DFT results

r2SCAN gives AuCoSr2N (#123) an interband part of Im ε(ω) at a photon energy of 3 eV of 7.7 and an interband part of Im ε(ω) at a photon energy of 5 eV of 4.9.
r2SCAN predicts that PdAs3 (#204) has an interband part of Im ε(ω) at a photon energy of 3 eV of 15 and an interband part of Im ε(ω) at a photon energy of 5 eV of 8.5.
r2SCAN predicts that Al5Pt3Ca (#63) has an interband part of Im ε(ω) at a photon energy of 3 eV of 7.9 and an interband part of Im ε(ω) at a photon energy of 5 eV of 6.0.
r2SCAN gives ZnRuGe4 (#140) an interband part of Im ε(ω) at a photon energy of 3 eV of 26 and an interband part of Im ε(ω) at a photon energy of 5 eV of 15.
r2SCAN predicts that AuPd8Sb2 (#12) has an interband part of Im ε(ω) at a photon energy of 3 eV of 11 and an interband part of Im ε(ω) at a photon energy of 5 eV of 5.7.
r2SCAN predicts that CrTiSi (#189) has an interband part of Im ε(ω) at a photon energy of 3 eV of 20 and an interband part of Im ε(ω) at a photon energy of 5 eV of 8.0.
r2SCAN+rVV10 gives NbBi (Pmma) an interband part of Im ε(ω) at a photon energy of 3 eV of 19 and an interband part of Im ε(ω) at a photon energy of 5 eV of 11.
r2SCAN predicts that AlRu5W2B2 (#127) has an interband part of Im ε(ω) at a photon energy of 0.5 eV of 33, an interband part of Im ε(ω) at a photon energy of 0.75 eV of 20, an interband part of Im ε(ω) at a photon energy of 1 eV of 14, an interband part of Im ε(ω) at a photon energy of 1.25 eV of 25, an interband part of Im ε(ω) at a photon energy of 1.5 eV of 31 and an interband part of Im ε(ω) at a photon energy of 2 eV of 28.
r2SCAN+rVV10 gives Au2Y6TeSe3 (#12) an interband part of Im ε(ω) at a photon energy of 3 eV of 4.5 and an interband part of Im ε(ω) at a photon energy of 5 eV of 8.0.
r2SCAN gives zircon-type CrEuO4 an interband part of Im ε(ω) at a photon energy of 3 eV of 1.2 and an interband part of Im ε(ω) at a photon energy of 5 eV of 3.4.
r2SCAN+rVV10 predicts that Bi3Sn2Ba3 (#12) has an interband part of Im ε(ω) at a photon energy of 0.5 eV of 16, an interband part of Im ε(ω) at a photon energy of 0.75 eV of 19, an interband part of Im ε(ω) at a photon energy of 1 eV of 19, an interband part of Im ε(ω) at a photon energy of 1.25 eV of 20, an interband part of Im ε(ω) at a photon energy of 1.5 eV of 14 and an interband part of Im ε(ω) at a photon energy of 2 eV of 16.
r2SCAN predicts that SnIr2Mg2 (#15) has an interband part of Im ε(ω) at a photon energy of 0.5 eV of 50, an interband part of Im ε(ω) at a photon energy of 0.75 eV of 34, an interband part of Im ε(ω) at a photon energy of 1 eV of 32, an interband part of Im ε(ω) at a photon energy of 1.25 eV of 24, an interband part of Im ε(ω) at a photon energy of 1.5 eV of 22 and an interband part of Im ε(ω) at a photon energy of 2 eV of 18.
r2SCAN predicts that YMg5Ag (Cmcm) has an interband part of Im ε(ω) at a photon energy of 0.5 eV of 106, an interband part of Im ε(ω) at a photon energy of 0.75 eV of 84, an interband part of Im ε(ω) at a photon energy of 1 eV of 61, an interband part of Im ε(ω) at a photon energy of 1.25 eV of 43, an interband part of Im ε(ω) at a photon energy of 1.5 eV of 26 and an interband part of Im ε(ω) at a photon energy of 2 eV of 18.
r2SCAN predicts that MoW4V3 (#123) has an interband part of Im ε(ω) at a photon energy of 3 eV of 21 and an interband part of Im ε(ω) at a photon energy of 5 eV of 23.
r2SCAN predicts that ScAlSi2 (I-4m2) has an interband part of Im ε(ω) at a photon energy of 3 eV of 28 and an interband part of Im ε(ω) at a photon energy of 5 eV of 8.7.
r2SCAN gives Y2Ir3Al (R-3m) an interband part of Im ε(ω) at a photon energy of 0.5 eV of 50, an interband part of Im ε(ω) at a photon energy of 0.75 eV of 39, an interband part of Im ε(ω) at a photon energy of 1 eV of 37, an interband part of Im ε(ω) at a photon energy of 1.25 eV of 33, an interband part of Im ε(ω) at a photon energy of 1.5 eV of 25 and an interband part of Im ε(ω) at a photon energy of 2 eV of 19.